DFT results

According to r2SCAN meta-GGA, Be on Ga's site next to P on N's site in wurtzite GaN (P63mc) (charge +1, C1 symmetry, local vibrational mode: the 7th highest of 8, in a phonon gap) has a fraction of the mode's kinetic energy localized on the defect's Be atom of 0.29, a fractional contribution to the mode's kinetic energy from the larger contributor of 2 nitrogen atoms 1.68 Å from the defect's beryllium of 0.22, a fraction of the mode's kinetic energy on one N atom 1.73 Å from the defect Be atom of 0.18, a proportion of the vibrational mode's kinetic energy carried by an N neighbour 1.68 Å away from the Be of the defect (lesser share of 2 such neighbours) of 0.04, a fraction of the mode's kinetic energy on a P atom 2.14 Å from the defect's Be atom of 0.04 and a vibration angle of the defect's Be atom with respect to the c-axis of 43 deg.